{"compound": "trigonal AsIMg2", "space_group": "P3m1, no. 156", "system": "neutral point defect V_As, calculated in a cell of 36 atoms", "method": "B3LYP", "calculated largest spacing between adjacent energy levels near the Fermi level [eV]": 1.491, "calculated HOMO-LUMO gap [eV]": 0.464, "total magnetization of the cell [Bohr magnetons]": 1, "highest spin moment of any atom [Bohr magnetons]": 0.025}
{"compound": "trigonal SeTeZn2", "space_group": "P3m1, no. 156", "system": "(11-20) face, 8.4 Å thin film", "method": "TPSS", "conduction band minimum below the vacuum level [eV]": 3.56}
{"compound": "Bi4GeSe4SnTe4", "system": "neutral point defect Sn_Bi (site 2 of 4) in a sheet, supercell size: 28 atoms, reference: pure elements", "method": "DFT-PBEsol", "E_f [eV]": -0.10}
{"compound": "Pb5SSe4", "space_group": "I4/mmm", "system": "(110) surface, 9.1 Å film", "method": "PW91", "remark": "doubtful: it includes the strain energy of another functional's geometry", "γ_surf [J m⁻²]": 0.22}
{"compound": "rhombohedral In2SSe", "space_group": "R3m, no. 160", "system": "nanosheet, 1-layer", "method": "PBE+D3(BJ)", "cleaving energy [J m⁻²]": 0.30}
{"compound": "orthorhombic PdSn4", "space_group": "Ccce, no. 68", "system": "(001) face, 9.8 Å thin film", "method": "DFT (r2SCAN)", "work function φ [eV]": 4.43}
{"compound": "tetragonal AlCoCu2", "space_group": "P4mm, no. 99", "system": "point defect Pt_Cu (next to 2 Al, 4 Co and 8 Cu), 1-in-16 replacement", "method": "DFT (r2SCAN)", "mean density of states in a window of roughly ±0.4 eV centred on EF [states/eV per atom]": 0.550, "spin polarization near EF [%]": -35.99, "total magnetization of the cell [Bohr magnetons]": 6.999, "highest spin moment of any atom [Bohr magnetons]": 1.059}
{"compound": "PbSe", "system": "thin (001)-oriented layer, around 9 angstroms thick, outermost lead swapped out for germanium", "method": "DFT-PBEsol", "E_vac − E_VBM [eV]": 5.30}
{"compound": "Ge6Si", "space_group": "C2/m", "system": "neutral Ge vacancy (site 5 of 6), 42-atom cell", "method": "PBE0", "remark": "doubtful", "total magnetization of the cell [Bohr magnetons]": 1.993}
{"compound": "orthorhombic Cu2O3Sr", "space_group": "Cmmm, no. 65", "system": "(100) face, 5.9 Å thin film", "method": "DFT-PBEsol", "mean nearest-neighbour distance [angstrom]": 1.999, "film thickness t from the outermost nuclear positions [angstrom]": 4.046, "closest atom–atom distance [angstrom]": 1.855}
{"compound": "tetragonal HfO8TiZr2", "space_group": "P-42m, no. 111", "system": "neutral point defect Ti_Zr, supercell size: 24 atoms, reference: pure elements", "method": "DFT-PBE", "E_f [eV]": 1.83}
{"compound": "monoclinic GeSi9", "space_group": "Cm, no. 8", "method": "DFT (r2SCAN)", "cell length a [angstrom]": 6.678, "lattice parameter b [angstrom]": 3.869, "c lattice constant [angstrom]": 15.90, "crystal density [g/cm^3]": 2.655, "mean nearest-neighbour distance [angstrom]": 2.357, "mean nearest-neighbour (NN) distance of germanium for a coordination number of 4 [angstrom]": 2.384}
{"compound": "orthorhombic O5TiW", "space_group": "Pmn21, no. 31", "system": "(100) face, 7.6 Å thin film", "method": "DFT-PBEsol", "mean nearest-neighbour distance [angstrom]": 1.778, "film thickness t from the outermost nuclear positions [angstrom]": 6.494, "closest atom–atom distance [angstrom]": 1.709}
{"compound": "HfTe5", "system": "nanosheet", "method": "RPBE", "remark": "doubtful: the k-points may have missed a band edge, or a crossing of bands", "calculated HOMO-LUMO gap [eV]": 0.196}
{"compound": "trigonal Al6As5Sb", "space_group": "P3m1, no. 156", "method": "r²SCAN+D3(BJ)", "calculated largest spacing between adjacent energy levels near the Fermi level [eV]": 0.931, "calculated HOMO-LUMO gap [eV]": 0.931}
{"compound": "hexagonal CdPbSSe", "space_group": "P63mc, no. 186", "method": "DFT (LDA)", "calculated lowest direct band-gap energy E_dir [eV]": 1.071}
{"compound": "trigonal CdHg2S3", "space_group": "P3m1, no. 156", "system": "(11-20) face, 8.3 Å thin film", "method": "DFT-PBEsol", "calculated lowest direct band-gap energy E_dir [eV]": 0.946}
{"compound": "S2W", "system": "point defect Te_S in a sheet, 1-in-24 replacement", "method": "DFT-PBE", "remark": "doubtful", "E_vac − E_VBM [eV]": 5.59}
{"compound": "Mo2Pt4NiSi5", "space_group": "Pm", "system": "Ge substituting for Si (site 5 of 5), 1 in 10", "method": "AM05", "mean density of states in a window of roughly ±0.4 eV centred on EF [states/eV per atom]": 0.471}
{"compound": "trigonal N2RuW", "space_group": "P3m1, no. 156", "system": "(11-20) face, 8.5 Å thin film", "method": "DFT-PBE", "work function φ [eV]": 4.56}
{"compound": "orthorhombic K2NbO6Sb", "space_group": "Pmm2, no. 25", "method": "hybrid DFT (HSE06)", "calculated largest spacing between adjacent energy levels near the Fermi level [eV]": 2.348, "calculated HOMO-LUMO gap [eV]": 2.348}
{"compound": "zincblende BP", "system": "(110) face, 16.0 Å thin film", "method": "r²SCAN+D3(BJ)", "remark": "doubtful: it includes the strain energy of another functional's geometry", "γ_surf [J m⁻²]": 2.35}
{"compound": "orthorhombic MgO3Zn2", "space_group": "Imm2, no. 44", "system": "(010) face, 9.8 Å thin film", "method": "DFT-PBE", "γ_surf [J m⁻²]": 0.91}
{"compound": "tetragonal Cr2O4Zn", "space_group": "I41/amd, no. 141", "system": "point defect F_O, 1-in-16 replacement", "method": "PBE0", "remark": "doubtful", "total magnetization of the cell [Bohr magnetons]": 0.500, "highest spin moment of any atom [Bohr magnetons]": 3.185}